Simulation summary

With r2SCAN, we obtain for Ag3Ga6Al [P-3m1] an electrons per atom (filled shells, Ag 4d) of 9.7, a band centre from the Fermi level (filled shells, Ag 4d) of -5.48 eV, an electrons per atom (filled shells, Ga 4s) of 1.2, a band centre from the Fermi level (filled shells, Ga 4s) of -5.87 eV, an electrons per atom (filled shells, Ga 4p) of 2.1 and a band centre from the Fermi level (filled shells, Ga 4p) of -4.13 eV.
Calculations on Ti5O9 [P1] with r²SCAN+U yield an elastic constant (C24) of -4.2 GPa, an elastic constant (C25) of -5.0 GPa, an elastic constant (C26) of -1.6 GPa, an elastic constant (C34) of -18.2 GPa, an elastic constant (C35) of 6.1 GPa and an elastic constant (C36) of -16.5 GPa.